Compound & Space group & Functional & Result \\
\hline
MoFeGe & #216 & HSE06 & high-frequency relative permittivity 27.5; refraction index 5.25; birefringence 0.000; below-bandgap Fresnel reflectance 0.462; optical polarizability 9.32 Å³ per formula unit \\
Cs2KCo(CN)6 & P21/c & HSE06 & high-frequency relative permittivity 2.30; refraction index 1.52; birefringence 0.012; below-bandgap Fresnel reflectance 0.042; optical polarizability 24.8 Å³ per formula unit \\
MoO2-type TcO2 & - & r2SCAN and HSE06 & high-frequency relative permittivity 8.82; ionic dielectric constant 7.97; refraction index 2.97; birefringence 0.300; below-bandgap Fresnel reflectance 0.246; optical polarizability 5.58 Å³ per formula unit \\
Cs2NiO2 & I4/mmm & r2SCAN+U+rVV10 and HSE06 & high-frequency relative permittivity 3.05; ionic dielectric constant 4.26; refraction index 1.75; birefringence 0.168; below-bandgap Fresnel reflectance 0.074; optical polarizability 12.3 Å³ per formula unit \\